First-principles data

At the transition-state theory with Eckart tunneling on ωB97M-V//ωB97X-D3(BJ) level, the gas-phase reaction WCl5 + SiH(OSiH3)3 → W(Si(OSiH3)3)Cl4 + HCl (second reactant: a molecular model of a hydride; surface modeled: silica) (remark: not checked against measurements; another of the model's groups binds in the highest saddle, which may lie too low; strong spin-orbit coupling is left out) shows a log10 of the per-collision reaction probability at 100 °C in the high-pressure limit of -19.5, a log10 of the per-collision reaction probability at 200 °C in the high-pressure limit of -16.7, a log10 of the per-collision reaction probability at 300 °C in the high-pressure limit of -14.8 and a log10 of the per-collision reaction probability at 400 °C in the high-pressure limit of -13.4.
According to transition-state theory with Eckart tunneling on ωB97M-V//ωB97X-D3(BJ), the protolytic elimination of HCl from SiCl4 + (CH3)3CNH2 to form SiCl3NHC(CH3)3 in the gas phase (remark: this method missed its lab check on rates) has a log10 of the per-collision reaction probability at 100 °C in the high-pressure limit of -13.1, a log10 of the per-collision reaction probability at 200 °C in the high-pressure limit of -11.6, a log10 of the per-collision reaction probability at 300 °C in the high-pressure limit of -10.6 and a log10 of the per-collision reaction probability at 400 °C in the high-pressure limit of -9.9.
At the transition-state theory with Eckart tunneling on ωB97M-V//ωB97X-D3(BJ) level, the gas-phase oxidative addition Pt(CH3)2 + N2H4 → Pt(CH3)2(NH2)2 (remark: this method missed its lab check on rates; spin-contaminated; may be far slower at low pressure) shows a log10 of the per-collision reaction probability at 100 °C in the high-pressure limit of -14.7, a log10 of the per-collision reaction probability at 200 °C in the high-pressure limit of -12.7, a log10 of the per-collision reaction probability at 300 °C in the high-pressure limit of -11.3 and a log10 of the per-collision reaction probability at 400 °C in the high-pressure limit of -10.3.
According to transition-state theory with Eckart tunneling on ωB97M-V//ωB97X-D3(BJ), the gas-phase silylation Si(OCH3)4 + SiH4 → CH3OSi(OCH3)(SiH3)OCH3 + CH3OH (remark: not checked against measurements) has a log10 of the per-collision reaction probability at 100 °C in the high-pressure limit of -40.3, a log10 of the per-collision reaction probability at 200 °C in the high-pressure limit of -32.6, a log10 of the per-collision reaction probability at 300 °C in the high-pressure limit of -27.5 and a log10 of the per-collision reaction probability at 400 °C in the high-pressure limit of -23.9.
According to transition-state theory with Eckart tunneling on ωB97M-V//ωB97X-D3(BJ), the gas-phase reaction CH3C(O)OH + Si(CH3)(OSiH3)3 → CH4 + Si(OSiH3)3(OC(O)(CH3)) (second reactant: a molecular model of a methyl; surface modeled: a low-k organosilicate) (remark: not checked against measurements) has a log10 of the per-collision reaction probability at 100 °C in the high-pressure limit of -27.1, a log10 of the per-collision reaction probability at 200 °C in the high-pressure limit of -22.9, a log10 of the per-collision reaction probability at 300 °C in the high-pressure limit of -20.2 and a log10 of the per-collision reaction probability at 400 °C in the high-pressure limit of -18.2.
At the transition-state theory on r2SCAN+rVV10 level, the reaction SiH3(nBu) → SiH2(nBu)* + H* (SiH3(nBu) = butylsilane) on bare Cu(111) (0.88 nm² cell, gas at 10 Pa) (remark: this method missed its lab check on sticking probabilities; no saddle was found) shows a log10 of the reaction probability per impingement at T = 250 °C of 0.0.
At the transition-state theory with Eckart tunneling on ωB97M-V//ωB97X-D3(BJ) level, the exchange reaction TaF5(g) + SiH2I2(g) → TaF4I(g) + SiH2FI(g) (remark: not checked against measurements) shows a log10 of the per-collision reaction probability at 100 °C in the high-pressure limit of -11.1, a log10 of the per-collision reaction probability at 200 °C in the high-pressure limit of -9.9, a log10 of the per-collision reaction probability at 300 °C in the high-pressure limit of -9.1 and a log10 of the per-collision reaction probability at 400 °C in the high-pressure limit of -8.5.
At the transition-state theory on optB88-vdW//r2SCAN+rVV10 level, the reaction GaMe3 → GaMe2* + Me* (GaMe3 = trimethylgallium) on bare Mo(110) surface (in-plane cell area 1.12 nm², pressure of the gas 10 Pa) (remark: r2SCAN+rVV10 missed its lab check on sticking probabilities; a lower, reacted state exists; an upper limit; no saddle was found) shows a log10 of the reaction probability per impingement at T = 250 °C of 0.0.
At the transition-state theory with Eckart tunneling on ωB97M-V//ωB97X-D3(BJ) level, the gas-phase oxidative addition Ir(acac)(cod) + HCl → IrH(acac)(cod)Cl (acac: acetylacetonate, cod: 1,5-cyclooctadiene) (remark: this method missed its lab check on rates; may be far slower at low pressure) shows a log10 of the per-collision reaction probability at 100 °C in the high-pressure limit of -9.4, a log10 of the per-collision reaction probability at 200 °C in the high-pressure limit of -8.4, a log10 of the per-collision reaction probability at 300 °C in the high-pressure limit of -7.6 and a log10 of the per-collision reaction probability at 400 °C in the high-pressure limit of -7.1.
According to transition-state theory with Eckart tunneling on ωB97M-V//ωB97X-D3(BJ), the gas-phase reaction CH3CH2OH + SiF(OSiH3)3 → HF + Si(OSiH3)3(OCH2CH3) (second reactant: a molecular model of a fluoride; surface modeled: silica) (remark: not checked against measurements) has a log10 of the per-collision reaction probability at 100 °C in the high-pressure limit of -17.6, a log10 of the per-collision reaction probability at 200 °C in the high-pressure limit of -15.4, a log10 of the per-collision reaction probability at 300 °C in the high-pressure limit of -13.9 and a log10 of the per-collision reaction probability at 400 °C in the high-pressure limit of -12.8.
At the transition-state theory on r2SCAN+rVV10 level, the reaction OH* + EtOH → OEt* + H2O (EtOH = ethanol) on hydroxylated monoclinic ZrO2 (-111) surface with a bridging OH density of 4.5 nm⁻² (in-plane cell area 1.33 nm², pressure of the gas 10 Pa) (remark: this method missed its lab check on sticking probabilities; an upper limit; no saddle was found) shows a log10 of the reaction probability per impingement at T = 250 °C of -0.1.
According to transition-state theory with Eckart tunneling on ωB97M-V//ωB97X-D3(BJ), the protolytic elimination of CH3CHCH2 from Rh(CH2CHCH2)(CO)2 + HCOOH to form Rh(HCOO)(CO)2 in the gas phase (remark: this method missed its lab check on rates; part of the path wasn't followed, so the barrier may be higher) has a log10 of the per-collision reaction probability at 100 °C in the high-pressure limit of -14.9, a log10 of the per-collision reaction probability at 200 °C in the high-pressure limit of -13.1, a log10 of the per-collision reaction probability at 300 °C in the high-pressure limit of -11.8 and a log10 of the per-collision reaction probability at 400 °C in the high-pressure limit of -10.9.
According to transition-state theory with Eckart tunneling on ωB97M-V//ωB97X-D3(BJ), the gas-phase reaction Si(CH3)2(N(CH3)2)2 + SiH3NHSiH3 → Si(CH3)2(N(CH3)2)(N(SiH3)2) + HN(CH3)2 (second reactant: a molecular model of an imide bridge; surface modeled: silicon nitride) (remark: not checked against measurements) has a log10 of the per-collision reaction probability at 100 °C in the high-pressure limit of -22.7, a log10 of the per-collision reaction probability at 200 °C in the high-pressure limit of -19.5, a log10 of the per-collision reaction probability at 300 °C in the high-pressure limit of -17.4 and a log10 of the per-collision reaction probability at 400 °C in the high-pressure limit of -15.9.
At the transition-state theory on r2SCAN+rVV10 level, the reaction BuSH → SBu* + H* (by S-H scission; BuSH = butanethiol) on bare W(110) (1.13 nm² cell, gas at 10 Pa) (remark: this method missed its lab check on sticking probabilities; an upper limit; no saddle was found) shows a log10 of the reaction probability per impingement at T = 250 °C of 0.0.
At the transition-state theory on HSE06-D3(BJ)//r2SCAN+rVV10 level, the reaction N-H* + Ru(EtCp)(dmpd) → N-Ru(EtCp)* + Hdmpd (Ru(EtCp)(dmpd) = (2,4-dimethylpentadienyl)(ethylcyclopentadienyl)ruthenium) at a full inhibitor layer of acetylacetone (enol) (bound by Hacac + NH2* → C5H7O2* + NH3; 3.4 per nm²), less one molecule per cell, on NH2/NH-terminated amorphous Si3N4 (4.3 NH2/nm², 4.3 NH/nm²) (in-plane cell area 1.16 nm², pressure of the gas 10 Pa) (remark: not checked against measurements; a higher saddle may lie on the way; from a constrained structure, not a true saddle; its edge-sharing tetrahedra may be unusually reactive; one patch of a glass that a learned potential made; the constraint may raise the top; the slab has a lower form; with estimated vibrations) shows a log10 of the reaction probability per impingement at T = 250 °C of -28.5.
At the transition-state theory with Eckart tunneling on ωB97M-V//ωB97X-D3(BJ) level, the gas-phase reaction HfCpCl3 + HOSiH2OSiH2OH → Hf(OSiH2OSiH2OH)CpCl2 + HCl (path: proton relay through the neighboring OH; second reactant: a molecular model of a pair of neighbouring silanols; surface modeled: silica) (remark: not checked against measurements; the direct proton transfer may be lower) shows a log10 of the per-collision reaction probability at 100 °C in the high-pressure limit of -8.3, a log10 of the per-collision reaction probability at 200 °C in the high-pressure limit of -8.3, a log10 of the per-collision reaction probability at 300 °C in the high-pressure limit of -8.3 and a log10 of the per-collision reaction probability at 400 °C in the high-pressure limit of -8.2.
According to transition-state theory with Eckart tunneling on ωB97M-V//ωB97X-D3(BJ), the gas-phase reaction Al(CH3)3 + Si(OH)2(OSiH3)2 → Al(OSi(OH)(OSiH3)2)(CH3)2 + CH4 (second reactant: a molecular model of a geminal silanol; surface modeled: silica) (remark: not checked against measurements; overstated, as the saddle lies below the reactants) has a log10 of the per-collision reaction probability at 100 °C in the high-pressure limit of -2.6, a log10 of the per-collision reaction probability at 200 °C in the high-pressure limit of -3.4, a log10 of the per-collision reaction probability at 300 °C in the high-pressure limit of -3.8 and a log10 of the per-collision reaction probability at 400 °C in the high-pressure limit of -4.1.
According to transition-state theory with Eckart tunneling on ωB97M-V//ωB97X-D3(BJ), the gas-phase reaction Si(CH3)3(N(CH3)2) + SiH3NHSiH3 → Si(CH3)3(N(SiH3)2) + HN(CH3)2 (second reactant: a molecular model of an imide bridge; surface modeled: silicon nitride) (remark: not checked against measurements) has a log10 of the per-collision reaction probability at 100 °C in the high-pressure limit of -22.4, a log10 of the per-collision reaction probability at 200 °C in the high-pressure limit of -19.3, a log10 of the per-collision reaction probability at 300 °C in the high-pressure limit of -17.3 and a log10 of the per-collision reaction probability at 400 °C in the high-pressure limit of -15.8.
At the transition-state theory with Eckart tunneling on ωB97M-V//ωB97X-D3(BJ) level, the protolytic elimination of HCl from MoCl4 + HI to form MoCl3I in the gas phase (remark: this method missed its lab check on rates) shows a log10 of the per-collision reaction probability at 100 °C in the high-pressure limit of -11.7, a log10 of the per-collision reaction probability at 200 °C in the high-pressure limit of -9.9, a log10 of the per-collision reaction probability at 300 °C in the high-pressure limit of -8.7 and a log10 of the per-collision reaction probability at 400 °C in the high-pressure limit of -7.8.
According to transition-state theory with Eckart tunneling on ωB97M-V//ωB97X-D3(BJ), the gas-phase reaction Hf(CH3O)3Cp + cyclo[OSiH2OSiH2] → Hf(OSiH2OSiH2OCH3)(CH3O)2Cp (second reactant: a molecular model of a siloxane ring of two Si; surface modeled: silica) (remark: not checked against measurements; in ωB97M-V at 300 °C it's limited by collisions, so only an upper bound; overstated, as the saddle lies below the reactants) has a log10 of the per-collision reaction probability at 100 °C in the high-pressure limit of 0.0, a log10 of the per-collision reaction probability at 200 °C in the high-pressure limit of 0.0, a log10 of the per-collision reaction probability at 300 °C in the high-pressure limit of 0.0 and a log10 of the per-collision reaction probability at 400 °C in the high-pressure limit of 0.0.
According to transition-state theory on rev-vdW-DF2//r2SCAN+rVV10, the reaction [C4H10O3P]* + Ru(chd)(CO)3 → [C4H10O3P]Ru(chd)(CO)2* + CO (Ru(chd)(CO)3 = tricarbonyl(1,3-cyclohexadiene)ruthenium) at a full inhibitor layer of butylphosphonic acid (bound by BuPO3H2 + OH* → PC4H10O3* + H2O; 3.4 per nm²), less one molecule per cell, on amorphous SiO2 with 4.1 OH/nm² (in-plane cell area 1.45 nm², pressure of the gas 10 Pa) (remark: not checked against measurements; no saddle was found; one patch of a glass that a learned potential made; the products lie above the transition state; the slab has a lower form; with estimated vibrations) has a log10 of the reaction probability per impingement at T = 250 °C of -11.8.
At the transition-state theory with Eckart tunneling on ωB97M-V//ωB97X-D3(BJ) level, the protolytic elimination of HI from TaI5 + CH3OH to form Ta(CH3O)I4 in the gas phase (remark: this method missed its lab check on rates) shows a log10 of the per-collision reaction probability at 100 °C in the high-pressure limit of -4.1, a log10 of the per-collision reaction probability at 200 °C in the high-pressure limit of -4.3, a log10 of the per-collision reaction probability at 300 °C in the high-pressure limit of -4.3 and a log10 of the per-collision reaction probability at 400 °C in the high-pressure limit of -4.4.
At the transition-state theory with Eckart tunneling on ωB97M-V//ωB97X-D3(BJ) level, the gas-phase reaction SiCl3(CH2CH2CH3) + SiH3OH → SiCl2(OSiH3)(CH2CH2CH3) + HCl (second reactant: a molecular model of a lone silanol, in its smallest model; surface modeled: silica) (remark: not checked against measurements; part of the path wasn't followed, so the barrier may be higher) shows a log10 of the per-collision reaction probability at 100 °C in the high-pressure limit of -14.8, a log10 of the per-collision reaction probability at 200 °C in the high-pressure limit of -13.0, a log10 of the per-collision reaction probability at 300 °C in the high-pressure limit of -11.8 and a log10 of the per-collision reaction probability at 400 °C in the high-pressure limit of -11.0.
According to transition-state theory on optB88-vdW//r2SCAN+rVV10, the reaction OH* + Hhfac → hfac* + H2O (Hhfac = hexafluoroacetylacetone (enol)) on amorphous HfO2 with 6.7 OH/nm² (in-plane cell area 1.19 nm², pressure of the gas 10 Pa) (remark: r2SCAN+rVV10 missed its lab check on sticking probabilities; one patch of a glass that a learned potential made; with estimated vibrations) has a log10 of the reaction probability per impingement at T = 250 °C of -0.1.